{"compound": "RbAgTc2O8", "space_group": "C2/m", "method": "r2SCAN shifted to the HSE06 gap", "refractive index at 589 nm (nearly perpendicular to the ab plane)": 2.02, "refractive index at 589 nm (at 6° from a)": 2.17, "refractive index at 589 nm (along b)": 2.20}